{"formula": "[P(OH)4]⁺ in aqueous solution", "case": "tetrahedral, singlet", "xc": "ωB97M-V/SMD//B3LYP-D4 with no outer waters", "phosphorus–hydroxo Wiberg bond order (WBO)": 0.87}